Calculated properties

compound & symmetry & case & functional & remark & result \\
\hline
Ca2Pd6Sb & C2/m & (110) surface, 9.7 Å film & r2SCAN+D3(BJ)+SOC & doubtful: it includes the strain energy of another functional's geometry & surface energy σ 1.54 J m-2 \\
tetragonal Sr2MgPd4Sb3 & P-4m2 & neutral vacant antimony site (5-fold site), 30-atom cell, μ_i = μ_i(pure element) & PET-MAD-S 1.6 (machine-learned potential) & - & defect formation energy 2.82 eV \\
D022 NbAl3 & - & substitutional tantalum impurity at the aluminum site (site 2 of 2), 1 out of 27 & PET-OMAD-S (machine-learned potential) & - & substitutional energy 1.48 eV \\
CeNi2As2 & P4/nmm & - & DFT-r2SCAN & - & mean density of states in a window of roughly ±0.4 eV centred on E_F 1.868 states/eV per atom \\